Calculated properties

An O atom (bonded to 2 In and 1 Zn; to 3 In and 1 Zn without the defect; 3.46 Å from the defect) at an O vacancy (charge +2; the missing O was bonded to 1 In and 3 Zn; nearest metals Zn at 2.0 Å, In at 2.2 Å, Zn at 2.4 Å, Zn at 2.7 Å and Zn at 3.3 Å) in InGaZnO4 in the amorphous state was studied in r2SCAN (remark: not checked against measurements; a learned potential made the glass; includes a lasting rearrangement of the glass; without the cell's charged background, about 0.2 eV higher per unit of positive charge; with the core hole its sign may differ), where its initial-state O 1s binding-energy shift (relative to its element's mean in the defect-free film) equals -0.01 eV and its initial-state O 1s binding-energy shift (relative to the same atom without the defect) equals -0.30 eV. CH3CH2CH3* → CH3CH2CH2* + H* on Ni(111) was studied in RPBE//rev-vdW-DF2, where its energy of the transition state relative to the gas-phase reactant equals 1.31 eV. the gas-phase electron-impact dissociative ionization WO2(NH2) + e⁻ → NH2⁺ + WO2 + 2e⁻ was studied in r2SCAN-D4//ωB97X-D3(BJ) (remark: not checked against measurements), where its thermochemical threshold energy at 0 K equals 15.70 eV. Within r2SCAN+rVV10, benzene adsorbed on bare Cu2O(111) (adsorbed as the whole molecule, 0.81 per square nanometre) is found to have a deformation energy of the surface of 0.48 eV, a deformation energy of the adsorbate of 0.09 eV, an interaction energy of the deformed adsorbate and surface of -1.79 eV and a nonlocal dispersion term of the adsorption energy of -0.45 eV. Within HSE06 on r2SCAN geometries, an O atom (bonded to 2 Ga at 1.81 to 1.83 Å) in In-Ga-Zn oxide (amorphous, 3:2:1 metal atomic ratio) (defect-free, melt-quenched sample 1) (remark: such values missed their lab check; a learned potential made the glass) is found to have a quadrupole coupling C_Q of ¹⁷O of 5.05 MHz. The reaction O-ZnEt* + H2O → O-Zn(OH)* + C2H6 (co-reactant's ligand exchange; following O-H* + ZnEt2 → O-ZnEt* + C2H6; the grafted Zn is bonded to one O and one OH of the surface) on hydroxylated ZnO (wurtzite) (0001), 5.6 bridging OH/nm^2 (periodic surface cell, 1.08 nm²) was studied in rev-vdW-DF2//r2SCAN+rVV10 (remark: r2SCAN+rVV10 missed its lab check on barriers; the barrier may be largely the molecule's release from another site; the polar slab has an unscreened field), where its activation barrier (from the adsorbed state) equals 1.07 eV, its transition-state energy (relative to the separated reactants) equals -0.05 eV and its reverse barrier (from the adsorbed products) equals 1.11 eV. Within PBEsol (partly with r2SCAN force constants) + T-matrix and Boltzmann transport, a Sb substitutional on C (Sb_C) in 4H-carborundum (space group P63mc) (4H phase, C h-site, charge state 0, spin moment 1 μ_B per defect, defect density 1e20 cm^-3) (remark: the same calculation in r2SCAN missed its lab check; leaves out scattering by the defect's spin or reorientation; from a small supercell, whose images affect the defect strongly; sensitive to a small gap between the defect's levels) is found to have a mean phonon-defect scattering rate from the mass change alone (2 THz) of 1.7 ns⁻¹, a mean phonon-defect scattering rate from the mass change alone (3 THz) of 15 ns⁻¹, a mean phonon-defect scattering rate from the mass change alone (4 THz) of 130 ns⁻¹, a mean phonon-defect scattering rate from the mass change alone (6 THz) of 210 ns⁻¹, a mean phonon-defect scattering rate from the mass change alone (8 THz) of 70 ns⁻¹ and a mean phonon-defect scattering rate from the mass change alone (12 THz) of 83 ns⁻¹. Within rev-vdW-DF2, the reaction Al(CH2CHCH2)I2* → AlI2* + CH2CHCH2* on Al/Ni-terminated NiAl(110) (remark: this method puts whole depositions too far uphill; a bond is so stretched that an adsorbate may be little more than its pieces) is found to have a reaction energy (each species adsorbed separately) of 0.32 eV. Within r2SCAN on r2SCAN+rVV10 geometries, intact adsorbed GaEt3 on β-Si3N4(0001) termination carrying 6.0 NH2 + 6.0 NH per nm² (areal coverage of 0.67 per square nanometer) is found to have a shift of the vacuum level by the adsorbate (relative to the adsorbate-free surface) of 0.88 eV. Within a collision-limit estimate on PBE0-D3(BJ), the gas-phase reaction Ga(NMe2)(OiPr)2 → Ga(NMe2)(OiPr) + OiPr (remark: not checked against measurements) is found to have a log10 of an upper bound on the high-pressure rate constant in s⁻¹ (200 °C) of -19.2, a log10 of an upper bound on the high-pressure rate constant in s⁻¹ (300 °C) of -12.3 and a log10 of an upper bound on the high-pressure rate constant in s⁻¹ (400 °C) of -7.5. the gas-phase ion-pair formation e⁻ + Ir(hfac)(C2H4) → Ir(hfac)⁻ + C2H4⁺ + e⁻ (hfac: hexafluoroacetylacetonato) was studied in r2SCAN-D4//ωB97X-D3(BJ) (remark: not checked against measurements), where its thermochemical threshold energy at 0 K equals 10.89 eV. Within RPBE on r2SCAN+rVV10 geometries, V adatom on free-standing 1H-WS2 monolayer with a W monovacancy (remark: the same calculation in r2SCAN+rVV10 missed its lab check) is found to have a binding energy (at its deepest site, against the free atom, positive if bound) of 11.13 eV, an energy relative to the free atom (at the transition state for passing through) of -5.09 eV, an energy relative to an adatom on the pristine sheet (at its deepest site) of -9.58 eV and an energy relative to an adatom on the pristine sheet (at the transition state for passing through) of -3.55 eV. Within rev-vdW-DF2//r2SCAN+rVV10, the reaction Si3H8(g) → SiH(SiH3)2* + H* (dissociative adsorption) at neighbouring atoms of two dimers in one row (bare Si and bare Si) on otherwise H-terminated Si(001)-(2×1) (periodic surface cell, 2.36 nm²) (remark: r2SCAN+rVV10 missed its lab check on barriers; the saddle may be that of another motion) is found to have an activation barrier (from the adsorbed state) of 0.05 eV, a transition-state energy (relative to the separated reactants) of -0.64 eV, a reverse barrier of 2.13 eV and an overall barrier (largest rise from any state to a later one) of 0.05 eV. the second transition state in the aqueous oxidation of the Si-Si bond of SiH2(OH)-SiH3 (a cluster model of silicon) by H2O2 (3 further explicit waters, etchant at 1 mol/L, multistep oxidation; at this point: 2 H transfers) was studied in ωB97M-V/SMD//B3LYP-D4, where its Si-Si Wiberg bond order (bond to the leaving group) equals 0.95, its intrinsic atomic orbital charge on the central Si equals 0.86 e and its intrinsic atomic orbital charge on the leaving Si equals 0.32 e. Within rev-vdW-DF2, an adlayer of atomic Al on Al-terminated γ-TiAl(110) (cell cross-section 1.37 nm^2) (remark: lies above a mixture of thinner and denser layers in rev-vdW-DF2) is found to have a work function (2.2 per nm²) of 4.37 eV, a mean Bader charge per adsorbate (2.2 per nm²) of -0.14 e, a work function (4.4 per nm²) of 4.51 eV, a mean Bader charge per adsorbate (4.4 per nm²) of -0.09 e, a work function (6.6 per nm²) of 4.58 eV and a mean Bader charge per adsorbate (6.6 per nm²) of -0.06 e. The O atom (of those within 4 Å) whose 1s level changes most at an O vacancy (charge +2) in amorphous In-Ga-Zn oxide (In:Ga:Zn = 1:3:6) was studied in r2SCAN ΔSCF (remark: not checked against measurements; a learned potential made the glass; without the cell's charged background, about 0.2 eV higher per unit of positive charge; some sites aren't minima in HSE06; some sites include a lasting rearrangement of the glass), where its core-level O 1s binding-energy shift (relative to its element's mean in the defect-free film, mean over 17 sites) equals 0.15 eV, its core-level O 1s binding-energy shift (relative to its element's mean in the defect-free film, lowest of 17 sites) equals -0.86 eV, its core-level O 1s binding-energy shift (relative to its element's mean in the defect-free film, highest of 17 sites) equals 0.86 eV, its core-level O 1s binding-energy shift (relative to its element's mean in the defect-free film, mean over the 3 sites where it's bonded to 2 Ga and 1 Zn) equals 0.23 eV, its core-level O 1s binding-energy shift (relative to its element's mean in the defect-free film, mean over the 3 sites where it's bonded to 1 In, 1 Ga and 1 Zn) equals 0.04 eV and its core-level O 1s binding-energy shift (relative to its element's mean in the defect-free film, mean over the 4 sites where it's bonded to 1 In, 1 Ga and 2 Zn) equals 0.40 eV. gaseous Si(CH3)3(OOSi(OSiH3)3) was studied in ωB97X-D3(BJ), where its dipole moment equals 2.54 D. A C atom (in C6H5CoO; bonded to O and Co, and to 3 Rh of the surface) of the adsorbed product of the step CoCp(CO)2 → Co(C5H5)(CO)* + CO* on clean Rh(111) surface (areal coverage of 1.01 per square nanometer) was studied in RPBE ΔSCF on r2SCAN+rVV10 geometries (remark: its lab check passed, but had no case like this; the product may have lower forms), where its core-level C 1s binding energy (from the Fermi level, calibrated to one measured line) equals 285.31 eV. Within LAK + Landauer transport, Zn at the (10-13)[1-210] symmetric tilt grain boundary in hcp Ru (substituting for Ru, 2.25 solute atoms per nm²) (remark: the same calculation in r2SCAN missed its lab check on pure metals' clean boundaries; may not be converged) is found to have a specific resistance added to the clean boundary's of 0.141 fΩ m², a specific resistance of 0.460 fΩ m², a mean electron reflection probability of 44.8 % and a Landauer conductance per area of 0.9736 ×10¹⁵ S/m². A Ni substitutional on Si (Ni_Si) in WSi2 (tungsten silicide) (space group I4/mmm) (chemical potentials bounded by the elemental phases or spontaneous vacancy formation, competing compounds not considered) was studied in PBEsol on r2SCAN geometries (remark: not checked against measurements; may not be converged with the cell's size), where its solution energy (W-rich, Ni from bulk Ni) equals 0.55 eV and its solution energy (Si-rich, Ni from bulk Ni) equals 1.22 eV. Within r2SCAN+rVV10, polar orthorhombic ZrO2 (space group Pca2_1) with 12.5% of the cations replaced by La and 12.5% by Ta (no applied stress, random alloy modelled by one Zr24La4Ta4O64 SQS, single-domain, axis convention: 1 the longest axis, 3 parallel to P on the fluorite-referenced branch) (remark: the polar phase is strongly distorted) is found to have a clamped-ion elastic constant C33 of 422 GPa. polar orthorhombic (Pca21) Hf0.5Zr0.5O2 with Ti on 6.25% of the cation sites ((001) film at -2% biaxial strain, one quasi-random Hf15Zr15Ti2O64 cell, single domain, axis 1 the long one and 3 along the polarization as counted from fluorite) was studied in r2SCAN (remark: not checked against measurements), where its elastic constant C44 equals 93 GPa, its elastic constant C55 equals 97 GPa and its elastic constant C66 equals 146 GPa. Within PBEsol, Sc_Si–V_Si defect complex in ScSi (scandium monosilicide) (space group Cmcm) (remark: the same calculation in r2SCAN missed its lab check on diffusion in compounds) is found to have a migration barrier counted from the lowest metastable state on its path (along c) of 0.75 eV. Within ωB97X-D3(BJ), the transition state of the gas-phase silylation TaCl5 + SiHCl3 → Ta(SiCl3)Cl4 + HCl (singlet path) is found to have a H-Cl distance (forming bond) of 1.41 Å and a H-Cl Mayer bond order (forming bond) of 0.59.